## MoIr2, (001) film, about 11 Å thick ({0001} on the underlying hexagonal axes), with Co for the outermost Ir
DFT-PBEsol results
mean distance to the nearest neighbour: 2.569 Å
height between the outermost atoms: 8.460 Å
distance from a replaced site to the nearest atom of the rest of the film: 2.496 Å